First-principles data

Na₂ThSb₂ [P3̄m1, No. 164] | HSE06 | volume 32 Å³ per atom
K2MoBr5I [I4mm] | r2SCAN | total magnetic moment per atom 0.2 μ_B/atom
Al2SeSCl2 [Pm], +1.2% uniaxial strain along [010] | MN12-SX | onset of the high-absorption region (α ≥ 10/μm) 5.586 eV | reflectance at 589 nm 10.97 % | real part of the complex refractive index at 589 nm 1.990 | k (589 nm) 0.000 | real part of the complex refractive index at 193 nm 2.935 | k (193 nm) 0.527
H₆SeSBr₂ [R3m, No. 160], +1% biaxial strain in (0001), no Poisson relaxation | rev-vdW-DF2 (remark: doubtful) | effective mass of electrons 0.54 mₑ